Simulation summary

Calculations on a freestanding (101)-oriented tetragonal HfO2 (P42/nmc) thin film with a thickness of 6 cation layers (planes indexed in a 3.6 Å × 3.6 Å × 5.2 Å cell, no surface passivation, 1 substitutional Ca (Hf site, 2nd cation layer) and 1 vacant O site per 45 Å² cell) with PBEsol on r²SCAN+rVV10 geometries (remark: not checked against measurements; the doped film is only metastable) yield a solution energy (taking up rock-salt CaO and giving off monoclinic HfO2) of -0.896 eV per Ca and a doping-induced change in the vacuum level difference (dopant-side surface minus opposite surface) of -0.83 eV.
With r²SCAN+rVV10, we obtain for a free-standing (100) film of 7 cation layers cut from rock salt (Fm-3m) MgO (3×3 cell, bare, doped with 1 Ca for Mg per 79 Å² cell, dopants in the middle layers) (remark: not checked against measurements) a solution energy (taking up rock-salt CaO and giving off rock-salt MgO) of 1.121 eV per Ca and an absolute change in vacuum-level offset upon doping of 0.00 eV.